According to r2SCAN+rVV10, RbLuMgTe3 (P21/m) has an energy above hull of 23 meV/atom, a cohesive energy of 3.82 eV/atom, a density of 5.16 g/cm³ and a formation energy with spin-orbit coupling of -1.355 eV/atom.

At the r2SCAN level, L12 GaPt3 shows an elastic constant (C11) of 334 GPa, an elastic constant (C12) of 194 GPa and an elastic constant (C44) of 101 GPa.

According to r2SCAN, hexagonal CoSiTi (No. 189) has a volume of 12.8 Å³ per atom.

At the r2SCAN level, monoclinic Cd2MgO6Os (No. 14) shows a field gradient Vzz (Mg) of -0.97 ×10²¹ V/m², a field gradient's asymmetry (Mg) of 0.21, a quadrupole coupling size (Mg) of 4.66 MHz, a highest NQR line (Mg) of 1.39 MHz, a field gradient Vzz (Cd) of -5.23 ×10²¹ V/m² and a field gradient's asymmetry (Cd) of 0.36.